DFT results

Calculations on the (001) surface of BaIr4Si4 in I4/m (8.2 Å film) with hybrid DFT (HSE06) yield a calculated band gap Eg of 0.00 eV.
Calculations on orthorhombic MgLa2Zn4In3 in C222 with DFT (r2SCAN) yield a lattice parameter along the a axis of 6.347 angstrom, a cell length b of 6.355 angstrom and a lattice parameter c of 11.30 angstrom.
With PET-OMat-S (machine-learned potential), we obtain for orthorhombic Ta6MoW4Co in Imm2 a Voigt–Reuss–Hill shear modulus of 81.72 GPa, an E_Hill of 219.0 GPa, a Γ-point frequency of the computational cell's topmost phonon branch of 223.5 1/cm, a ΔE_mix vs. Immm Ta6Mo5Co and Immm Ta6W5Co of 3.155 meV atom⁻¹, a Poisson's ratio from the Hill-averaged bulk and shear moduli of 0.340 and a polycrystalline P-wave velocity of 4.529 km/s.
With HSE06+D3, we obtain for triclinic ZrSe2Br2 in P-1 a lattice parameter along the a axis of 6.802 angstrom, a cell length b of 7.080 angstrom, a lattice parameter c of 7.507 angstrom, a ρ of 4.743 g/cm^3, a mean nearest-neighbour (NN) spacing of 2.557 angstrom and an average interlayer spacing of 6.780 angstrom.
With TPSS, we obtain for neutral iron on the ruthenium site (FeRu) in tetragonal RuFe2Al3 in P4/mmm (24-atom cell, from the pure elements) (remark: doubtful: it includes the strain energy of another functional's geometry) an E_form of 0.87 eV.
With hybrid DFT (HSE06), we obtain for lead on the thallium site (PbTl) (site 1 of 2) in monoclinic CsRbTl2I4 in P2/m (1 in 8) an energy of substitution of 1.62 eV.
Calculations on a neutral Cu interstitial in In3AlP2As2 in C2 (32-atom cell, from the pure elements) with hybrid DFT (HSE06) (remark: doubtful: it includes the strain energy of another functional's geometry) yield an E_form of 1.79 eV.
Calculations on rhombohedral BaCuF6 in R-3m with DFT (PBEsol) yield a DOS near EF (about ±0.4 eV) of 0.389 states/eV per atom, a spin polarisation near the Fermi level of 65.18 % and a maximum site-projected spin moment of 0.508 μ_B.
Calculations on the (10-11) surface of Au6Cu7 in R-3m (4.2 Å film) with DFT (r2SCAN) yield a WF of 4.88 eV.
With DFT (r2SCAN), we obtain for a (100)-oriented monoclinic Nb4Ru5Ni surface in C2/m (13.4 Å film) an E_surf of 2.74 J m⁻².
Calculations on Te substituting for S in PdAsS in P213 (1 in 8) with optB86b-vdW yield a DOS near EF (about ±0.4 eV) of 0.424 states/eV per atom.
With DFT (r2SCAN), we obtain for magnesium on the indium site (MgIn) in cubic HfAu2In in Fm-3m (1 in 8) a DOS near EF (about ±0.4 eV) of 0.270 states/eV per atom.
Calculations on a (10-10)-oriented hexagonal Pt5Al surface in P-62m (12.4 Å film) with hybrid DFT (HSE06) yield a calculated band gap Eg of 0.00 eV.
With hybrid DFT (HSE06), we obtain for tetragonal ZrPd12Bi3 in P4/mmm (remark: doubtful: the average over energy may be far from the value at the Fermi level itself, and can even change the other way) a DOS near EF (about ±0.4 eV) of 0.415 states/eV per atom.
With SCAN+rVV10, we obtain for monoclinic Co3Ni5 in P2/m a magnetic moment of 1.13 Bohr magnetons per atom.
With DFT (PBEsol), we obtain for a (11-20)-oriented rhombohedral KLiTlSb surface in R3m (4.7 Å film) a conduction band minimum below the vacuum level of 2.92 eV.
Calculations on the (100) surface of La2AgGa2 in P4/mbm (7.1 Å film) with PET-OMAD-S (machine-learned potential) yield an E_surf of 0.97 J m⁻².
With HSE06@PBE, we obtain for the (010) surface of Al2GaP2As in Imm2 (5.9 Å film) an ionization potential of 5.89 eV.
With optB88-vdW, we obtain for tungsten on the nickel site (WNi) in B2 NiAl in Pm-3m (1 in 16) (remark: doubtful: it includes the strain energy of another functional's geometry) an energy of substitution of 2.34 eV.
Calculations on a neutral native selenium interstitial (Se_i) in orthorhombic Hg4ZnSe2Te3 in Imm2 (30-atom cell, from the pure elements) with MACE-MPA-0 (machine-learned potential) yield an E_form of 0.78 eV.
With N12, we obtain for the (110) surface of PtAu5Ag4 in P4/mmm (8.1 Å film) a WF of 4.43 eV.
Calculations on bromine on the tellurium site (BrTe) in trigonal Hf3S3Se2Te in P3m1 (1 in 4) with rVV10 yield a DOS near EF (about ±0.4 eV) of 0.262 states/eV per atom.
Calculations on orthorhombic Ta2RuCo5 in Cmmm with hybrid DFT (HSE06) yield an E_f of 0.15 eV atom⁻¹.
Calculations on a (101)-oriented tetragonal AgCu3 surface in P4/nmm (8.0 Å film) with DFT (LDA) (remark: doubtful: it includes the strain energy of another functional's geometry) yield an E_surf of 2.13 J m⁻².
With PBEsol+DMFT, we obtain for tetragonal NiFe in I41/amd a largest screened d-shell local moment in the paramagnetic phase of 2.129 μ_B and a maximum instantaneous local moment of a d shell of 2.534 μ_B.
Calculations on a (11-20)-oriented rhombohedral BaRhAg2In4 surface in R-3m (9.2 Å film) with DFT (PBEsol) yield a DOS near EF (about ±0.2 eV) of 0.528 states/eV per atom.
With r2SCAN+rVV10, we obtain for a (100)-oriented tetragonal CrIr2Rh surface in I-4m2 (7.5 Å film) a DOS near EF (about ±0.2 eV) of 1.181 states/eV per atom, a spin polarisation near the Fermi level of 35.68 % and a maximum site-projected spin moment of 3.521 μ_B.
Calculations on Bi on the Al site (next to 6 Al and 8 Ru) in tetragonal Ru2Al3 in I4/mmm (1 in 15) with optB88-vdW (remark: doubtful: it includes the strain energy of another functional's geometry) yield an energy of substitution of 3.45 eV.
Calculations on a (010)-oriented monoclinic Cd3HgS3Se surface in Cm (8.4 Å film) with MACE-MPA-0 (machine-learned potential) yield an E_surf of 0.21 J m⁻².
Calculations on a (100)-oriented tetragonal Ag4TeO5 surface in I4/m (12.4 Å film) with DFT (r2SCAN) yield a DOS near EF (about ±0.2 eV) of 0.428 states/eV per atom.
With DFT (r2SCAN), we obtain for K2MnF6 in Fm-3m a maximum site-projected spin moment of 2.572 μ_B.
Calculations on a neutral interstitial helium atom (He_i) in monoclinic SrMg7Al5 in Cm (26-atom cell, from the pure elements) with DFT (r2SCAN) yield an E_form of 1.84 eV.